{"formula": "RhCu2Al3", "sg": "No. 42", "xc": "MACE-MPA-0 (machine-learned potential)", "lowest Γ-point phonon frequency excluding acoustic modes (imaginary reported as negative) [cm^-1]": -35.89}
{"formula": "FeCoNi", "sg": "No. 156", "xc": "PET-OMat-S (machine-learned potential)", "V/N [Å³ per atom]": 11.1}